Simulation summary

gaseous Si(O)MeCl, name: chloro(methyl)oxosilicon | binary-encounter-Bethe (BEB) theory on G0W0 levels//ωB97X-D3(BJ) (remark: not checked against measurements) | total electron impact ionisation cross-section at 100 eV 10.5 Å² | total electron impact ionisation cross-section at 200 eV 8.31 Å² | total electron impact ionisation cross-section at 500 eV 4.87 Å² | total electron impact ionisation cross-section at 1000 eV 2.95 Å²
gaseous TaCl4(NEtMe), name: tetrachloro(ethylmethylamido)tantalum | binary-encounter-Bethe (BEB) theory on G0W0 levels//ωB97X-D3(BJ) (remark: not checked against measurements) | total electron impact ionisation cross-section at 100 eV 28.2 Å² | total electron impact ionisation cross-section at 200 eV 22.0 Å² | total electron impact ionisation cross-section at 500 eV 12.7 Å² | total electron impact ionisation cross-section at 1000 eV 7.63 Å²
gaseous BCl3(PH3), name: trichloro(phosphine)boron | binary-encounter-Bethe (BEB) theory on G0W0 levels//ωB97X-D3(BJ) (remark: not checked against measurements) | total electron impact ionisation cross-section at 100 eV 16.4 Å² | total electron impact ionisation cross-section at 200 eV 12.4 Å² | total electron impact ionisation cross-section at 500 eV 7.03 Å² | total electron impact ionisation cross-section at 1000 eV 4.19 Å²
gaseous InCl2Br, name: bromodichloroindium | binary-encounter-Bethe (BEB) theory on G0W0 levels//ωB97X-D3(BJ) (remark: not checked against measurements) | total electron impact ionisation cross-section at 100 eV 13.9 Å² | total electron impact ionisation cross-section at 200 eV 11.0 Å² | total electron impact ionisation cross-section at 500 eV 6.45 Å² | total electron impact ionisation cross-section at 1000 eV 3.93 Å²
gaseous SbCl2(OEt), name: dichloro(ethoxo)antimony | binary-encounter-Bethe (BEB) theory on G0W0 levels//ωB97X-D3(BJ) (remark: not checked against measurements) | total electron impact ionisation cross-section at 100 eV 17.9 Å² | total electron impact ionisation cross-section at 200 eV 13.9 Å² | total electron impact ionisation cross-section at 500 eV 8.03 Å² | total electron impact ionisation cross-section at 1000 eV 4.83 Å²
gaseous HfOBr2, name: dibromooxohafnium | binary-encounter-Bethe (BEB) theory on G0W0 levels//ωB97X-D3(BJ) (remark: not checked against measurements) | total electron impact ionisation cross-section at 100 eV 13.5 Å² | total electron impact ionisation cross-section at 200 eV 10.5 Å² | total electron impact ionisation cross-section at 500 eV 6.07 Å² | total electron impact ionisation cross-section at 1000 eV 3.66 Å²
gaseous In(OH)3, name: trihydroxoindium | binary-encounter-Bethe (BEB) theory on G0W0 levels//ωB97X-D3(BJ) (remark: not checked against measurements) | total electron impact ionisation cross-section at 100 eV 10.3 Å² | total electron impact ionisation cross-section at 200 eV 8.98 Å² | total electron impact ionisation cross-section at 500 eV 5.73 Å² | total electron impact ionisation cross-section at 1000 eV 3.60 Å²
gaseous ZrCl3(NHMe), name: trichloro(methylamido)zirconium | binary-encounter-Bethe (BEB) theory on G0W0 levels//ωB97X-D3(BJ) (remark: not checked against measurements) | total electron impact ionisation cross-section at 100 eV 19.3 Å² | total electron impact ionisation cross-section at 200 eV 15.0 Å² | total electron impact ionisation cross-section at 500 eV 8.69 Å² | total electron impact ionisation cross-section at 1000 eV 5.23 Å²